formula  space group  theory  result
cubic SnP2O7  Pa-3  DFT-r2SCAN  elastic constant (C11) 219 GPa; elastic constant (C12) 66.1 GPa; elastic constant (C44) 8.0 GPa
MgZnTe2  Cm  r²SCAN+rVV10  elastic constant (C46) -1.0 GPa